First-principles data

compound & case & functional & remark & Fermi-surface band velocity as a fraction of the undoped band's, corrected for folding by the dopant superlattice & unfolded spectral weight at the Fermi wave vector kF [%] & fraction of the band's weight on silicon at the Fermi surface [%] & host band weight on the substitution site before doping (at the Fermi surface) [%] \\
\hline
InGaZnO4 (R3m) with Si on 6.25% of the Zn sites (7.7×10²⁰ cm⁻³) & crystal with Ga and Zn in separate layers, periodic array of neutral dopants, at the undoped r2SCAN lattice, site symmetry m, no spin-orbit coupling & LAK on r2SCAN geometries & not checked against measurements & 1 & 98 & 0.3 & 0.5 \\